Crystal & Case & Functional & Remark & Initial-state contribution to the In 1s binding energy shift from the average over In atoms in the defect-free film [eV] & Initial-state chemical shift of the In 1s XPS binding energy from the same atom's defect-free value [eV] \\
\hline
In-Ga-Zn oxide (amorphous, 5:1:6 metal atomic ratio) & In atom (bonded to 5 O; 3.29 Å from the defect) at an O vacancy holding one H (charge +1; as H on metal; the missing O was bonded to 3 In; nearest metals In at 2.1 Å, In at 2.3 Å, In at 2.6 Å, In at 2.9 Å and In at 3.3 Å) & DFT-r2SCAN & not checked against measurements; a learned potential made the glass; without the cell's charged background, about 0.2 eV higher per unit of positive charge; with the core hole its sign may differ & 0.16 & 0.06 \\
InGaZnO$_{4}$ in the amorphous phase & In atom (bonded to 6 O; 3.77 Å from the defect) at an O vacancy (charge +2; the missing O was bonded to 2 In and 1 Ga; nearest metals Ga at 2.4 Å, In at 2.5 Å, In at 2.5 Å, Ga at 3.0 Å and Zn at 3.1 Å) & DFT-r2SCAN & not checked against measurements; a learned potential made the glass; without the cell's charged background, about 0.2 eV higher per unit of positive charge; with the core hole its sign may differ & -0.03 & 0.27 \\
In-Ga-Zn oxide (amorphous, 4:1:1 metal atomic ratio) & In atom (neighbours O at 2.05, 2.07, 2.17, 2.23 and 2.29 Å; nearest metal Zn at 3.08 Å; 2.73 Å from the defect) at interstitial H (charge +1; as a hydroxyl; nearest metals Zn at 2.4 Å, In at 2.5 Å, In at 2.6 Å, In at 2.7 Å and In at 2.7 Å) & DFT-r2SCAN & not checked against measurements; a learned potential made the glass; without the cell's charged background, about 0.2 eV higher per unit of positive charge; with the core hole its sign may differ & 0.05 & 0.17 \\
amorphous In-Zn oxide (In:Zn = 1:1) & In atom (bonded to 6 O; 3.96 Å from the defect) at an O vacancy (charge 0; the missing O was bonded to 2 In and 1 Zn; nearest metals In at 1.7 Å, Zn at 2.0 Å, In at 2.2 Å, In at 3.1 Å and Zn at 3.8 Å) & DFT-r2SCAN & not checked against measurements; a learned potential made the glass; with the core hole its sign may differ & -0.21 & 0.12 \\
In-Ga-Zn oxide (amorphous, 3:1:1 metal atomic ratio) & In atom (bonded to 6 O; 3.83 Å from the defect) at interstitial H (charge -1; as a hydroxyl; nearest metals In at 2.7 Å, In at 2.7 Å, In at 2.9 Å, In at 3.0 Å and Ga at 3.0 Å) & DFT-r2SCAN & not checked against measurements; a learned potential made the glass; metals trap two of the electrons, and in HSE06 such forms are almost never as stable as charge +1; without the cell's charged background, about 0.2 eV higher per unit of positive charge; with the core hole its sign may differ & 0.02 & 0.07 \\
In-Ga-Zn oxide (amorphous, 2:1:1 metal atomic ratio) & In atom (bonded to 5 O; to 6 O without the defect; 2.13 Å from the defect) at an O vacancy (charge 0; the missing O was bonded to 1 In and 2 Ga; nearest metals Ga at 1.6 Å, Ga at 1.6 Å, In at 2.1 Å, Zn at 3.2 Å and In at 3.2 Å) & DFT-r2SCAN & not checked against measurements; a learned potential made the glass; with the core hole its sign may differ & 0.56 & 0.51 \\
In-Ga-Zn oxide (amorphous, 5:1:3 metal atomic ratio) & In atom (bonded to 5 O; 3.42 Å from the defect) at an O vacancy holding one H (charge +1; as H on metal; the missing O was bonded to 3 In and 1 Zn; nearest metals In at 2.0 Å, In at 2.4 Å, In at 2.5 Å, Zn at 2.9 Å and In at 3.4 Å) & DFT-r2SCAN & not checked against measurements; a learned potential made the glass; the structure isn't a minimum in HSE06; without the cell's charged background, about 0.2 eV higher per unit of positive charge; with the core hole its sign may differ & -0.22 & 0.09 \\
amorphous InGaO_x (In/Ga = 3/1) & In atom (with a share of the trapped electrons; neighbours O at 2.15, 2.15, 2.16, 2.30 and 2.44 Å; nearest metal In at 3.12 Å; 4.74 Å from the defect) at interstitial H (charge -1; as a hydroxyl; nearest metals In at 2.6 Å, In at 2.6 Å, In at 3.2 Å, Ga at 3.2 Å and In at 3.3 Å) & DFT-r2SCAN & not checked against measurements; a learned potential made the glass; it may ionize in a larger cell; metals trap two of the electrons, and in HSE06 such forms are almost never as stable as charge +1; without the cell's charged background, about 0.2 eV higher per unit of positive charge; with the core hole its sign may differ & 0.17 & 0.19 \\
In-Ga-Zn oxide (amorphous, 3:1:2 metal atomic ratio) & In atom (bonded to 5 O; to 6 O without the defect; 3.42 Å from the defect) at an O vacancy holding two H (charge 0; as two H on metals; the missing O was bonded to 1 In, 1 Ga and 2 Zn; nearest metals Zn at 1.9 Å, Ga at 1.9 Å, Zn at 2.2 Å, In at 2.8 Å and Ga at 3.4 Å) & DFT-r2SCAN & not checked against measurements; a learned potential made the glass; with the core hole its sign may differ & 0.40 & -0.10 \\
amorphous InZnO_x (In/Zn = 5/1) & In atom (bonded to 5 O; 3.24 Å from the defect) at an O vacancy (charge +2; the missing O was bonded to 2 In and 1 Zn; nearest metals In at 1.9 Å, Zn at 2.0 Å, In at 2.2 Å, In at 3.0 Å and In at 3.2 Å) & DFT-r2SCAN & not checked against measurements; a learned potential made the glass; the structure isn't a minimum in HSE06; without the cell's charged background, about 0.2 eV higher per unit of positive charge; with the core hole its sign may differ & 0.02 & -0.04 \\
In-Ga-Zn oxide (amorphous, 2:1:3 metal atomic ratio) & In atom (bonded to 5 O and 1 H; to 6 O without the defect; 1.88 Å from the defect) at an O vacancy holding two H (charge +2; as one H on metal and a hydroxyl; the missing O was bonded to 1 In and 3 Zn; nearest metals Zn at 1.7 Å, Zn at 2.2 Å, Zn at 2.2 Å, In at 2.5 Å and Zn at 3.0 Å) & DFT-r2SCAN & not checked against measurements; a learned potential made the glass; without the cell's charged background, about 0.2 eV higher per unit of positive charge; with the core hole its sign may differ & 0.28 & 0.02 \\
In-Ga-Zn oxide (amorphous, 10:1:1 metal atomic ratio) & In atom (bonded to 6 O; 2.57 Å from the defect) at interstitial H (charge -1; as a hydroxyl; nearest metals In at 2.6 Å, Ga at 2.7 Å, In at 2.7 Å, In at 3.1 Å and Zn at 3.2 Å) & DFT-r2SCAN & not checked against measurements; a learned potential made the glass; metals trap two of the electrons, and in HSE06 such forms are almost never as stable as charge +1; includes a lasting rearrangement of the glass; without the cell's charged background, about 0.2 eV higher per unit of positive charge; with the core hole its sign may differ & 0.07 & 0.16 \\